{"compound": "Ag1 Cd1 Cu1 S4 Si1", "space_group": "I-4", "method": "HISS+SOC", "calculated E_gap [eV]": 2.64}
{"compound": "Co1 Fe2 Ni1 P4 Pd4", "space_group": "I-42m", "system": "under +4.5% shear between [100] and [001]", "method": "mTASK", "near-Fermi-level density of states (DOS, window half-width ≈ 0.4 eV) [states/eV per atom]": 0.320}